{"compound": "tetragonal SrCaRu2O6", "space_group": "P4/mmm, No. 123", "method": "SCAN", "remark": "doubtful: the run may have ended in a false, metastable or unconverged electronic or spin state", "magnetization M [μ_B/atom]": 0.01}
{"compound": "tetragonal MnFe5Ni2", "space_group": "I4/mmm, No. 139", "method": "PBEsol", "magnetization M [μ_B/atom]": 1.95}
{"compound": "rhombohedral SrNi4O8", "space_group": "R-3m, No. 166", "method": "PBEsol", "magnetization M [μ_B/atom]": 0.15}
{"compound": "orthorhombic WIr2Co", "space_group": "Ama2, No. 40", "method": "LDA", "magnetization M [μ_B/atom]": 0.00}
{"compound": "monoclinic Pt2NiAgCo8", "space_group": "P2/m, No. 10", "system": "+2% [010] uniaxial strain, lateral dimensions fixed", "method": "BEEF-vdW", "magnetization M [μ_B/atom]": 1.26}
{"compound": "cubic ErAuAg4", "space_group": "F-43m, No. 216", "method": "HSE06", "remark": "not the ground state", "magnetization M [μ_B/atom]": 0.44}
{"compound": "rhombohedral LiFeHfZrO6", "space_group": "R3, No. 146", "method": "TASK", "magnetization M [μ_B/atom]": 0.50}
{"compound": "H4FeO2Br2", "space_group": "C2/m", "system": "spins parallel", "method": "MVS", "magnetization M [μ_B/atom]": 0.44}